Computed values

With r2SCAN on HSE06 geometries, we obtain for Al on Hf's site next to Sc on Hf's site in monoclinic HfO2 (P21/c) (charge -1, spin 1/2, about C1 symmetry, nucleus: Hf with 7 O at 2.03 to 2.28 Å, 3.68 Å from the atom with the most spin) (remark: this charge is never the stable one; the isotropic part lacks core polarization) a ¹⁷⁷Hf Fermi contact hyperfine interaction of -4.88 MHz and a dipolar ¹⁷⁷Hf hyperfine coupling constant T (A∥ = a_iso + 2T) of 0.93 MHz.
Calculations on F on O's site next to F on O's site in HfZrO4 (Pc) (polar orthorhombic phase, Hf and Zr in alternate (001) planes, charge +1, spin 1/2, on the O site with 1 Hf and 2 Zr at a mean 2.11 Å and the O site with 2 Hf and 1 Zr at a mean 2.11 Å, about C1 symmetry, nucleus: Hf with 7 O at 2.06 to 2.32 Å, 3.27 Å from the atom with the most spin) with DD-PBE0 on HSE06 geometries (remark: hardly checked against measurements for such a metal; this charge is never the stable one; the isotropic part lacks core polarization) yield a ¹⁷⁷Hf Fermi contact hyperfine interaction of -10.3 MHz and a dipolar ¹⁷⁷Hf hyperfine coupling constant T (A∥ = a_iso + 2T) of 1.70 MHz.